Relaxed structures from a DFT study of the reaction Br* + H* → HBr(g) (recombinative desorption) at neighbouring atoms of two dimers in one row (Ge-Br and Sn-H) on otherwise clean Ge(001)-2×1

They can include metastable forms and reference structures, such as a clean host or a free molecule. Learned potentials proposed many of the starting structures, and made any amorphous part.

A slab (BrGe111H33Sn), relaxed in r2SCAN+rVV10 with the first 64 atoms held:
146
Lattice="16.001 0 0 0 16.001 0 0 0 25" pbc="T T F"
H 2 0.829 6
H 6 0.829 6
H 10.001 0.829 6
H 14.001 0.829 6
H 2 3.171 6
H 6 3.171 6
H 10.001 3.171 6
H 14.001 3.171 6
H 2 4.829 6
H 6 4.829 6
H 10.001 4.829 6
H 14.001 4.829 6
H 2 7.171 6
H 6 7.171 6
H 10.001 7.171 6
H 14.001 7.171 6
H 2 8.83 6
H 6 8.83 6
H 10.001 8.83 6
H 14.001 8.83 6
H 2 11.172 6
H 6 11.172 6
H 10.001 11.172 6
H 14.001 11.172 6
H 2 12.83 6
H 6 12.83 6
H 10.001 12.83 6
H 14.001 12.83 6
H 2 15.172 6
H 6 15.172 6
H 10.001 15.172 6
H 14.001 15.172 6
Ge 2 2 7
Ge 6 2 7
Ge 10.001 2 7
Ge 14.001 2 7
Ge 2 6 7
Ge 6 6 7
Ge 10.001 6 7
Ge 14.001 6 7
Ge 2 10.001 7
Ge 6 10.001 7
Ge 10.001 10.001 7
Ge 14.001 10.001 7
Ge 2 14.001 7
Ge 6 14.001 7
Ge 10.001 14.001 7
Ge 14.001 14.001 7
Ge 0 2 8.414
Ge 4 2 8.414
Ge 8.001 2 8.414
Ge 12.001 2 8.414
Ge 0 6 8.414
Ge 4 6 8.414
Ge 8.001 6 8.414
Ge 12.001 6 8.414
Ge 0 10.001 8.414
Ge 4 10.001 8.414
Ge 8.001 10.001 8.414
Ge 12.001 10.001 8.414
Ge 0 14.001 8.414
Ge 4 14.001 8.414
Ge 8.001 14.001 8.414
Ge 12.001 14.001 8.414
Ge 4.016 -0.001 9.827
Ge 7.946 0 9.832
Ge 12.011 0.004 9.826
Ge 15.938 0.001 9.823
Ge 4.051 3.997 9.814
Ge 7.98 4.001 9.82
Ge 12.065 4 9.819
Ge 15.988 3.999 9.82
Ge 4.01 8 9.821
Ge 7.946 8.002 9.823
Ge 12.022 8 9.82
Ge 15.942 8.001 9.82
Ge 4.064 12.004 9.822
Ge 7.991 11.997 9.836
Ge 12.054 11.998 9.834
Ge 15.989 12.003 9.824
Ge 2.028 3.999 11.144
Ge 10.03 3.99 11.132
Ge 1.968 8.003 11.146
Ge 9.984 8.023 11.142
Ge 2.033 12.006 11.143
Ge 1.967 15.999 11.144
Ge 10.032 12.01 11.181
Ge 9.977 15.984 11.163
Ge 13.97 0 11.324
Ge 6.013 3.981 11.309
Ge 14.034 3.991 11.321
Ge 5.972 8.006 11.317
Ge 13.977 8.005 11.324
Ge 6.025 12.017 11.332
Ge 14.031 12.015 11.324
Ge 5.973 15.99 11.333
Ge 1.996 1.999 12.531
Ge 10.006 2.007 12.536
Ge 1.996 6 12.532
Ge 10.003 6.007 12.497
Ge 1.996 10.004 12.531
Ge 1.996 14.002 12.541
Ge 9.968 9.985 12.571
Ge 9.964 14.007 12.575
Ge 5.948 5.985 12.745
Ge 5.987 1.996 12.787
Ge 13.998 1.997 12.789
Ge 14.02 5.993 12.767
Ge 5.967 10.004 12.773
Ge 14.008 10.011 12.776
Ge 6.016 14.007 12.818
Ge 13.979 14.012 12.792
Ge 8.046 5.94 14.036
Ge 8.072 1.84 14.124
Ge 0.083 1.866 14.127
Ge 3.903 2.123 14.129
Ge 11.913 2.118 14.133
Ge 11.926 5.846 14.079
Ge 3.899 5.866 14.135
Ge 0.087 6.126 14.126
Ge 0.085 9.878 14.121
Ge 8.04 10.036 14.099
Ge 3.901 10.136 14.131
Ge 11.941 10.219 14.127
Ge 3.915 13.867 14.131
Ge 11.904 13.871 14.146
Ge 0.072 14.133 14.125
Ge 8.1 14.114 14.153
Ge 9.026 3.913 14.934
Ge 0.983 3.995 14.913
Ge 3.009 8.003 14.912
Ge 11.234 8.029 14.883
Ge 0.978 12.008 14.915
Ge 3.007 15.992 14.917
Ge 10.984 15.996 14.916
Ge 8.748 7.971 15.185
Sn 8.844 12.038 15.597
Ge 8.601 0 15.728
Ge 3.374 3.993 15.748
Ge 11.42 4.008 15.744
Ge 0.614 8.003 15.736
Ge 0.615 15.998 15.742
Ge 3.369 12.004 15.751
Ge 11.587 12.026 15.835
H 8.013 11.994 17.107
Br 8.286 7.904 17.483

A slab (BrGe111H35Sn), relaxed in r2SCAN+rVV10 with the first 64 atoms held:
148
Lattice="16.001 0 0 0 16.001 0 0 0 25" pbc="T T F"
H 2 0.829 6
H 6 0.829 6
H 10.001 0.829 6
H 14.001 0.829 6
H 2 3.171 6
H 6 3.171 6
H 10.001 3.171 6
H 14.001 3.171 6
H 2 4.829 6
H 6 4.829 6
H 10.001 4.829 6
H 14.001 4.829 6
H 2 7.171 6
H 6 7.171 6
H 10.001 7.171 6
H 14.001 7.171 6
H 2 8.83 6
H 6 8.83 6
H 10.001 8.83 6
H 14.001 8.83 6
H 2 11.172 6
H 6 11.172 6
H 10.001 11.172 6
H 14.001 11.172 6
H 2 12.83 6
H 6 12.83 6
H 10.001 12.83 6
H 14.001 12.83 6
H 2 15.172 6
H 6 15.172 6
H 10.001 15.172 6
H 14.001 15.172 6
Ge 2 2 7
Ge 6 2 7
Ge 10.001 2 7
Ge 14.001 2 7
Ge 2 6 7
Ge 6 6 7
Ge 10.001 6 7
Ge 14.001 6 7
Ge 2 10.001 7
Ge 6 10.001 7
Ge 10.001 10.001 7
Ge 14.001 10.001 7
Ge 2 14.001 7
Ge 6 14.001 7
Ge 10.001 14.001 7
Ge 14.001 14.001 7
Ge 0 2 8.414
Ge 4 2 8.414
Ge 8.001 2 8.414
Ge 12.001 2 8.414
Ge 0 6 8.414
Ge 4 6 8.414
Ge 8.001 6 8.414
Ge 12.001 6 8.414
Ge 0 10.001 8.414
Ge 4 10.001 8.414
Ge 8.001 10.001 8.414
Ge 12.001 10.001 8.414
Ge 0 14.001 8.414
Ge 4 14.001 8.414
Ge 8.001 14.001 8.414
Ge 12.001 14.001 8.414
Ge 4.056 0.004 9.818
Ge 7.993 0.003 9.826
Ge 12.056 0.001 9.828
Ge 15.983 0.001 9.826
Ge 4.016 4 9.825
Ge 7.94 3.999 9.824
Ge 12.015 3.995 9.82
Ge 15.944 3.998 9.82
Ge 4.058 7.998 9.821
Ge 7.984 8 9.822
Ge 12.045 8.001 9.826
Ge 15.985 8 9.823
Ge 4.018 12.001 9.828
Ge 7.954 12 9.825
Ge 12.019 12.001 9.822
Ge 15.941 12.002 9.822
Ge 2.029 0 11.143
Ge 1.97 4 11.145
Ge 9.975 3.997 11.144
Ge 2.029 8.001 11.145
Ge 1.97 12.001 11.146
Ge 10.016 8.012 11.156
Ge 9.984 11.996 11.15
Ge 10.029 15.987 11.164
Ge 6.024 0.015 11.313
Ge 5.973 4.006 11.331
Ge 13.976 3.991 11.317
Ge 6.024 7.989 11.32
Ge 14.02 8.002 11.318
Ge 5.985 12.001 11.325
Ge 13.977 12.009 11.327
Ge 14.025 15.997 11.332
Ge 2 2 12.533
Ge 2 6.001 12.534
Ge 9.968 5.994 12.512
Ge 1.998 10 12.536
Ge 9.998 10.01 12.535
Ge 2 14.002 12.534
Ge 10.038 13.987 12.537
Ge 9.999 2 12.55
Ge 5.996 2.006 12.79
Ge 14.005 2 12.79
Ge 6.01 5.998 12.802
Ge 14.022 5.993 12.764
Ge 5.981 9.992 12.772
Ge 14.01 9.998 12.775
Ge 5.978 14.02 12.763
Ge 13.989 14.006 12.801
Ge 3.91 1.876 14.129
Ge 11.924 1.859 14.145
Ge 0.089 2.127 14.13
Ge 8.071 2.185 14.149
Ge 0.089 5.87 14.131
Ge 8.115 5.86 14.114
Ge 11.914 6.009 14.055
Ge 3.915 6.135 14.128
Ge 3.91 9.868 14.13
Ge 8.081 9.97 14.066
Ge 11.905 10.007 14.07
Ge 0.084 10.129 14.128
Ge 0.084 13.87 14.124
Ge 3.911 14.138 14.131
Ge 8.079 14.054 14.059
Ge 11.896 14.093 14.13
Ge 9.041 0.105 14.92
Ge 3.014 4.007 14.915
Ge 0.986 8.001 14.917
Ge 3.019 12.002 14.913
Ge 0.986 15.997 14.916
Ge 10.961 3.949 14.952
Ge 8.746 7.937 15.245
Ge 11.247 7.999 15.316
Ge 11.435 12.026 15.373
Sn 8.775 12.011 15.556
Ge 3.378 0.006 15.746
Ge 0.623 3.998 15.745
Ge 0.625 12.002 15.739
Ge 11.418 15.979 15.741
Ge 8.574 4.033 15.773
Ge 3.382 8 15.751
H 11.754 7.967 16.766
H 12.081 11.982 16.768
H 8.108 12.059 17.137
Br 8 8.023 17.472

A slab (BrGe111H33Sn), relaxed in r2SCAN+rVV10 with the first 64 atoms held:
146
Lattice="16.001 0 0 0 16.001 0 0 0 25" pbc="T T F"
H 2 0.829 6
H 6 0.829 6
H 10.001 0.829 6
H 14.001 0.829 6
H 2 3.171 6
H 6 3.171 6
H 10.001 3.171 6
H 14.001 3.171 6
H 2 4.829 6
H 6 4.829 6
H 10.001 4.829 6
H 14.001 4.829 6
H 2 7.171 6
H 6 7.171 6
H 10.001 7.171 6
H 14.001 7.171 6
H 2 8.83 6
H 6 8.83 6
H 10.001 8.83 6
H 14.001 8.83 6
H 2 11.172 6
H 6 11.172 6
H 10.001 11.172 6
H 14.001 11.172 6
H 2 12.83 6
H 6 12.83 6
H 10.001 12.83 6
H 14.001 12.83 6
H 2 15.172 6
H 6 15.172 6
H 10.001 15.172 6
H 14.001 15.172 6
Ge 2 2 7
Ge 6 2 7
Ge 10.001 2 7
Ge 14.001 2 7
Ge 2 6 7
Ge 6 6 7
Ge 10.001 6 7
Ge 14.001 6 7
Ge 2 10.001 7
Ge 6 10.001 7
Ge 10.001 10.001 7
Ge 14.001 10.001 7
Ge 2 14.001 7
Ge 6 14.001 7
Ge 10.001 14.001 7
Ge 14.001 14.001 7
Ge 0 2 8.414
Ge 4 2 8.414
Ge 8.001 2 8.414
Ge 12.001 2 8.414
Ge 0 6 8.414
Ge 4 6 8.414
Ge 8.001 6 8.414
Ge 12.001 6 8.414
Ge 0 10.001 8.414
Ge 4 10.001 8.414
Ge 8.001 10.001 8.414
Ge 12.001 10.001 8.414
Ge 0 14.001 8.414
Ge 4 14.001 8.414
Ge 8.001 14.001 8.414
Ge 12.001 14.001 8.414
Ge 4.053 0.005 9.813
Ge 12.06 -0.001 9.824
Ge 15.989 0.004 9.818
Ge 4.012 4.001 9.826
Ge 7.938 4 9.828
Ge 12.012 3.995 9.824
Ge 15.935 4.001 9.824
Ge 4.06 7.996 9.817
Ge 7.994 8.005 9.834
Ge 12.057 8.002 9.828
Ge 15.991 7.998 9.822
Ge 4.017 12 9.826
Ge 7.948 12 9.826
Ge 12.021 12.001 9.822
Ge 15.942 12.001 9.822
Ge 7.988 15.999 9.827
Ge 2.028 0.004 11.142
Ge 1.964 4.004 11.145
Ge 9.972 4 11.149
Ge 2.034 7.998 11.144
Ge 1.971 11.998 11.145
Ge 9.985 11.978 11.148
Ge 10.038 7.996 11.174
Ge 10.033 15.989 11.158
Ge 6.015 0.023 11.307
Ge 14.034 0.015 11.317
Ge 5.967 4.016 11.332
Ge 13.967 4.006 11.328
Ge 6.02 7.984 11.318
Ge 14.034 7.988 11.317
Ge 5.979 11.997 11.329
Ge 13.975 11.997 11.326
Ge 1.995 2.001 12.532
Ge 10 1.989 12.547
Ge 1.998 6.002 12.541
Ge 9.974 5.983 12.546
Ge 1.996 9.998 12.535
Ge 1.996 14.003 12.526
Ge 10.001 13.967 12.536
Ge 9.973 10.016 12.566
Ge 5.952 14.028 12.749
Ge 5.987 2.013 12.785
Ge 13.997 2.008 12.788
Ge 6.013 6.004 12.812
Ge 13.979 5.999 12.795
Ge 5.965 9.981 12.768
Ge 14.005 9.984 12.769
Ge 14.021 14.016 12.763
Ge 3.904 1.882 14.128
Ge 11.914 1.905 14.138
Ge 0.081 2.135 14.127
Ge 8.06 2.215 14.137
Ge 0.073 5.873 14.124
Ge 8.112 5.902 14.125
Ge 3.917 6.141 14.136
Ge 11.892 6.151 14.136
Ge 11.935 9.804 14.118
Ge 3.904 9.863 14.137
Ge 8.045 9.893 14.08
Ge 0.079 10.121 14.12
Ge 0.088 13.877 14.12
Ge 3.897 14.14 14.13
Ge 8.036 14.085 14.056
Ge 11.946 14.169 14.101
Ge 0.982 0.007 14.912
Ge 9.012 0.135 14.912
Ge 3.008 4.015 14.914
Ge 10.982 4.029 14.916
Ge 0.981 7.995 14.915
Ge 3.01 12 14.907
Ge 11.31 11.99 14.942
Ge 8.842 7.927 15.299
Sn 8.688 11.996 15.495
Ge 3.372 0.012 15.745
Ge 11.399 0.017 15.74
Ge 0.616 4.006 15.74
Ge 0.614 11.999 15.73
Ge 8.598 4.052 15.75
Ge 3.373 8 15.762
Ge 11.379 7.989 15.799
H 8.315 12.08 17.166
Br 7.726 8.005 17.386
